amorphous SiO2 with 4.1 OH/nm², band of the O-H stretch of hydrogen-bonded OH bonded to Si (the lower in wavenumber of 2 such; one mode per cell) at the reacting site before the step (O)2Hf(NEtMe)2* + H2O → (O)2Hf(NEtMe)(OH)* + HNEtMe (earlier: Hf(NEtMe)4 binds at O-H and loses NEtMe as HNEtMe, then the grafted group loses NEtMe as HNEtMe to another O-H), simulation cell of 1.5 nm²; DFT-PBEsol (remark: not checked against measurements; one small patch, and a learned potential made the glass; rough, from few k-points); in-plane IR intensity per cell (x + y) 2300 km/mol
reconstructed bare monoclinic HfO2(001) with O then replaced by S at 8.5 per nm², recoil ejection of HfS4 from the surface, outward-normal kick to the whole HfS4 group incl. shared ligands, 2 Hf-O and 7 S-Hf bonds to the surface, Hf 1.38 Å below the highest atom, 1.06 nm² cell, 0 K; r2SCAN molecular dynamics (remark: not checked against measurements; may be off, as the trajectory didn't conserve energy well; the threshold for a recoil of one of its atoms alone could be quite different); recoil threshold Eth, Hf removed as HfS2 16.9 eV
α-Al2O3, N_O–V_Al pair, charge -3, C1 symmetry, local vibrational mode: the only one; PBEsol at r2SCAN's lattice (remark: its lab check passed, but had no case like this; may lie within the host's longitudinal optical band); ν_harm 915 1/cm
clean Si(111)-2×2 with adatoms, band of the bend of SiH bonded to three Si (2 modes per cell) at the reacting site after the step SiH2Cl2(g) → SiHCl2* + H* (at an adatom and the nearest rest atom (bare Si and bare Si)), 1.5 nm² cell; rev-vdW-DF2 (remark: not checked against measurements; the product may have lower forms); IR intensity per cell with the field normal to the surface 0.0 km/mol
Si diffusion along the Σ13 (31-40)[0001] symmetric tilt grain boundary in hcp Ru; DFT-PBEsol (remark: the same calculation in r2SCAN missed its lab check); energy of substitutional Si relative to the lowest-energy Si configuration there 0.00 eV; relative energy of the substitutional Si–vacancy pair on Ru sites, referenced to the most stable Si state there 1.23 eV; energy of interstitial or interstitialcy Si above the most favourable Si configuration there 1.38 eV
H-terminated Ge(100)-(2×1), one H per dimer atom, after substituting Cl for 0.8 H per nm², cell area 1.28 nm²; HSE06//r2SCAN+rVV10 (remark: r2SCAN+rVV10 missed its lab check on level shifts); ΔV_vac relative to the unmodified surface, referenced to the bulk-like potential in the slab interior 0.32 eV
one adsorbed Mn atom on the bare (110) surface of NiAl; transition-state theory on RPBE with r2SCAN+rVV10's prefactor (remark: the same calculation in r2SCAN+rVV10 missed its lab check on barriers); single-path hopping rate in the second most favourable direction at 25 °C 42000 s⁻¹; single-path hopping rate in the second most favourable direction at 100 °C 1.6e+06 s⁻¹; single-path hopping rate in the second most favourable direction at 250 °C 9.6e+07 s⁻¹; single-path hopping rate in the second most favourable direction at 400 °C 9.4e+08 s⁻¹